{"compound": "Si-H bond of Si(SiH₃)F₂-H, a model cluster for silicon, oxidized by aqueous H₂O₂ in the presence of NH₃", "system": "extra explicit H2O: 3, etchant: 1 M and preassociated, oxidation: multistep", "method": "LC-ωPBE-D3(BJ)/SMD//B3LYP-D4", "remark": "this method missed its lab check; the change with temperature is unreliable", "log10 of the pseudo-first-order Eyring rate constant per bond in s⁻¹ at 80 °C and 1 mol/L preassociated etchant": -1.7}
{"compound": "the aqueous cleavage of the Si-N bond of Si(NH2)2F-N(SiH3)2 (a cluster model of silicon nitride) by water (helped by NH3)", "system": "3 further explicit waters, etchant at 1 mol/L, associative path", "method": "r2SCAN-D4/SMD//B3LYP-D4", "remark": "this method missed its lab check; the change with temperature is unreliable; probably overstates the barrier, as another protonated group would leave first; ωB97M-V's Si-N barriers are far below those from measured etch rates", "common logarithm of the transition-state theory (TST) rate per bond per second in 1 molar etchant at 80 °C": 3.0}
{"compound": "the aqueous cleavage of the Ge-O bond of Ge(GeH3)(OH)2-OGeH3 (a cluster model of germanium's native oxide) by H2O2 (keeping its O-O bond)", "system": "3 further explicit waters, etchant at 1 mol/L, associative path", "method": "LC-ωPBE-D3(BJ)/SMD//B3LYP-D4", "remark": "this method missed its lab check; the change with temperature is unreliable", "common logarithm of the transition-state theory (TST) rate per bond per second in 1 molar etchant at 80 °C": -1.9}
{"compound": "breaking of the W-O bond in a cluster model of WO₃, WO₂(OH)-OWO₂OH, on reaction with H₃PO₄ in the aqueous phase", "system": "no further explicit waters, etchant at 1 mol/L, a path on which the metal first binds the new group", "method": "LC-ωPBE-D3(BJ)/SMD//B3LYP-D4", "remark": "this method missed its lab check; the change with temperature is unreliable; rough, as its top isn't a saddle; the metal has fewer neighbors than in many solids, so may react far more easily than its film; the metal may hold too few waters; ωB97M-V's barriers on metals are below measured ones; forms with a further bridge, which can be much lower, were left out", "common logarithm of the transition-state theory (TST) rate per bond per second in 1 molar etchant at 80 °C": 8.2, "common logarithm of the transition-state theory (TST) rate per bond per second in 1 molar etchant at 160 °C": 9.0}